Calculated properties

r²SCAN+rVV10 gives chalcopyrite InAlAs₂ (remark: without LO-TO splitting) a highest optical phonon frequency at Γ of 359 cm⁻¹.